Calculated properties

Compound	Space group	System	Method	Remark	Result
zircon-type ZrSiO₄	I4₁/amd	Co interstitial migration, charge state +1, unpaired electrons: 2	HSE06 hybrid DFT	By the program's test, r2SCAN's top is a crossing of two electronic states, and not a smooth saddle	Em along [0 0 1] 0.60 eV
Sn3O4	P21/c	C on O's site, site 4e at 0.23 0.68 0.5	r2SCAN+rVV10 with HSE06 band edges	-	number of unpaired electrons (q = +4) 0.00; number of unpaired electrons (q = +2) 0.00; number of unpaired electrons (q = +1) 1; number of unpaired electrons (q = 0) 0.00; number of unpaired electrons (q = -1) 1; number of unpaired electrons (q = -2) 0.00
tetragonal Ba₆Bi₃O₂(101) surface	I4/mmm	terminated by Ba over O	r2SCAN+rVV10	-	work function Φ 2.73 eV
monoclinic C₁₂H₆Li₂O₄	P2₁/c	N replacing O, defect on 4e at 0.08, 0.04, 0.69, at the chemical potentials of the phases the host would decompose to	r2SCAN+rVV10 with HSE06 band edges	-	ΔEf(q = +1) with the Fermi energy at the VBM 3.60 eV; ΔEf(q = 0) with the Fermi energy at the VBM 2.72 eV; ΔEf(q = -1) with the Fermi energy at the VBM 5.40 eV